{"formula": "orthorhombic K₃WAsSe₃(001) surface", "sg": "Pnma, orthorhombic", "xc": "r²SCAN", "surface energy γ [J m⁻²]": 0.2}
{"formula": "tetragonal Mg₃In₄Ga(114) surface", "sg": "I4/mmm, tetragonal", "xc": "r²SCAN", "work function Φ [eV]": 3.9}
{"formula": "orthorhombic Ga₈Al₈GeSi₃Sb₈Te₄(011) surface", "sg": "P222, orthorhombic", "xc": "r2SCAN+rVV10", "surface energy γ [J m⁻²]": 0.8}
{"formula": "monoclinic RbInTe₂", "sg": "C2/c, monoclinic", "xc": "HSE", "calculated direct band gap [eV]": 2.21, "calculated Eg (with SOC) [eV]": 1.94}
{"formula": "tetragonal Lu₇Pt₁₆Cu₈Si", "sg": "P4/mmm, tetragonal", "xc": "r²SCAN", "average volume per atom [Å³/atom]": 16}
{"formula": "orthorhombic Sm(HSeO₃)(SeO₃)·2H₂O", "sg": "P2₁2₁2₁, orthorhombic", "xc": "r2SCAN+rVV10", "energy of the self-trapped hole level above the valence band maximum [eV]": 2.79, "self-trapping energy EST of a hole [eV]": 1.15}
{"formula": "orthorhombic La₁₂AlGe₈Si₃(001) surface", "sg": "Amm2, orthorhombic", "xc": "r²SCAN", "remark": "on the second side of (001), next to Al and La", "r2SCAN E_act for N₂_ads dissociation [eV]": 0.79, "r2SCAN energy of N₂ fragments coadsorbed on neighboring sites [eV]": -2.85}
{"formula": "Ga3AlO6", "sg": "P21/m", "xc": "r²SCAN", "average volume per atom [Å³/atom]": 10}
{"formula": "Cu7Ge2", "sg": "Im-3m", "xc": "r²SCAN", "average volume per atom [Å³/atom]": 12}
{"formula": "orthorhombic VW", "sg": "Cmmm, orthorhombic", "xc": "r²SCAN", "ρ [g cm⁻³]": 13.46, "energy above the lowest-energy combination of other phases [meV/atom]": 0, "cohesive energy [eV/atom]": 6.40, "DOS at EF [per eV per atom]": 0.81}
{"formula": "tetragonal Hf₃Os₂Au₂", "sg": "I4/mmm, tetragonal", "xc": "r²SCAN", "formation enthalpy [eV/atom]": -0.6}
{"formula": "olivine-type Ca₂SnS₄", "xc": "r2SCAN+rVV10", "ρ [g cm⁻³]": 2.94, "energy above the lowest-energy combination of other phases [meV/atom]": 22, "cohesive energy [eV/atom]": 4.49, "measured": "density 2.9256 g/cm³ (orthorhombic, calculated from X-ray cell)"}
{"formula": "InAs", "case": "start: HSE06", "xc": "GW (G₀W₀@HSE06)", "calculated bandgap [eV]": 0.5, "measured": "band gap 0.36 eV (cubic, 300 K)"}
{"formula": "monoclinic Sc₂Zr₃N₆", "sg": "C2/m, monoclinic", "xc": "r²SCAN", "formation enthalpy [eV/atom]": -1.9}
{"formula": "monoclinic SiTeS(100) surface", "sg": "P2₁/c, monoclinic", "xc": "r2SCAN+rVV10", "valence band maximum below the vacuum level [eV]": 5.5}
{"formula": "rhombohedral Tl₃Zn₂Ta₃O₁₄(112̄0) surface", "sg": "R3̄m, rhombohedral", "xc": "band alignment in G0W0 (on r2SCAN's bands)", "remark": "from the mean of two faces 0.8 eV apart; a learned potential puts a cut that couldn't be used 0.13 J/m² lower; the crystal distorts in a learned potential", "quasiparticle ionisation energy (IE) from G_0W_0 [eV]": 8.69, "E_vac − E_CBM (G0W0, most stable face) [eV]": 6.99}
{"formula": "Ni4TlPb4Bi8", "sg": "P21", "case": "(010) surface", "xc": "r²SCAN", "Ead of H using r²SCAN [eV]": 0.44}
{"formula": "La2CoOsAl4", "sg": "P21/m", "xc": "r²SCAN", "average volume per atom [Å³/atom]": 20}
{"formula": "tetragonal Ba₅Pt₂In", "sg": "I4/mcm, tetragonal", "xc": "r²SCAN", "ρ [g cm⁻³]": 6.58, "energy above the lowest-energy combination of other phases [meV/atom]": 17, "cohesive energy [eV/atom]": 3.66, "DOS at EF [per eV per atom]": 0.71}
{"formula": "ScPdAs", "sg": "F-43m", "xc": "HSE", "calculated direct band gap [eV]": 1.06, "calculated Eg (with SOC) [eV]": 0.70}
{"formula": "monoclinic EuCu₁₆Cd₇Sn₈Te₂₄S₈", "sg": "Cm, monoclinic", "xc": "HSE", "calculated bandgap [eV]": 0.7}
{"formula": "hexagonal TlLaTe₂", "sg": "P6₃/mmc, hexagonal", "xc": "r2SCAN+rVV10", "net spin moment [μB per atom]": 0.0}
{"formula": "rhombohedral Sr₂MgCdSb₂Te", "sg": "R3m, rhombohedral", "xc": "G₀W₀@r2SCAN (with r2SCAN's spin-orbit coupling added)", "calculated minimum direct band gap (G0W0+SOC) [eV]": 1.47, "calculated offset of the smallest direct gap above the band gap in G0W0 with SOC [eV]": 0.00}
{"formula": "monoclinic Na₂Mo₃O₁₀", "sg": "C2/c, monoclinic", "xc": "HSE", "calculated bandgap [eV]": 4.7}
{"formula": "hexagonal Ni₂Co₂Se₅", "sg": "P6₃/mmc, hexagonal", "xc": "HSE", "calculated bandgap [eV]": 0.0}
{"formula": "tetragonal CoPt₂Zn(111) surface", "sg": "P4/mmm, tetragonal", "xc": "r²SCAN", "surface energy γ [J m⁻²]": 1.6}
{"formula": "trigonal KPa₂P₃(0001) surface", "sg": "P3̄m1, trigonal", "xc": "r²SCAN", "surface energy γ [J m⁻²]": 0.6}
{"formula": "rhombohedral Rh₁₅Ir(BO₃)₁₆", "sg": "R3̄, rhombohedral", "xc": "B3LYP", "average volume per atom [Å³/atom]": 9}
{"formula": "trigonal Hf₂CI₂", "sg": "P3̄m1, trigonal", "xc": "r2SCAN+rVV10", "ρ [g cm⁻³]": 9.30, "energy above the lowest-energy combination of other phases [meV/atom]": 59, "cohesive energy [eV/atom]": 5.77, "DOS at EF [per eV per atom]": 0.13}
{"formula": "rhombohedral Sr₂Pd₆Si", "sg": "R3̄m, rhombohedral", "xc": "r²SCAN", "formation enthalpy [eV/atom]": -0.7}
{"formula": "orthorhombic RhSnF₇", "sg": "Pnna, orthorhombic", "xc": "HSE", "calculated direct band gap [eV]": 3.81}
{"formula": "rhombohedral Ca₄Th₃Sn₂As₈", "sg": "R3̄m, rhombohedral", "xc": "r2SCAN+rVV10", "net spin moment [μB per atom]": 0.0}